Computed values

With GGA-PBEsol, we obtain for In₃AlO₆ [Cm, #8] a ΔHf of -1.8 eV atom⁻¹.

With SCAN, we obtain for BiSbN2Cl2 [Cmmm] (remark: doubtful: it includes the strain energy of another functional's geometry) a ΔHf of 0.2 eV atom⁻¹.

With GGA-PBE, we obtain for Mn₅Fe₅Si₆ [Amm2, #38] a ΔHf of -0.4 eV atom⁻¹.

With GGA-PBE, we obtain for Ge3N2O3 [Cmc21] a ΔHf of -0.7 eV atom⁻¹.

With GGA-PBEsol, we obtain for Ge₂N₂O [Cmc2₁, #36] (remark: doubtful) a ΔHf of -0.7 eV atom⁻¹.

Calculations on RbGaF₄ [I-4m2, #119] with PET-MAD-S 1.6 (machine-learned potential) yield a ΔHf of -2.9 eV atom⁻¹.

With r²SCAN, we obtain for InBPAs [R3m, #160] a ΔHf of 0.0 eV atom⁻¹.

With DFT-LDA, we obtain for WSn3S7Se [P3m1] (remark: doubtful: it includes the strain energy of another functional's geometry) a ΔHf of -0.4 eV atom⁻¹.

Calculations on HfZrTi₂Se₈ [P3m1, #156] with r²SCAN+D3(BJ) yield a ΔHf of -1.4 eV atom⁻¹.

Calculations on Hf₂Zr₂C₃As [R-3m, #166] with r²SCAN (remark: doubtful: it includes the strain energy of another functional's geometry) yield a ΔHf of -1.1 eV atom⁻¹.

Calculations on AgAlB4C4 [P2/m] with PET-MAD-S 1.6 (machine-learned potential) yield a ΔHf of 0.0 eV atom⁻¹.

Calculations on Sc3InBN5 [I4mm] with DFT-LDA (remark: doubtful: it includes the strain energy of another functional's geometry) yield a ΔHf of -1.2 eV atom⁻¹.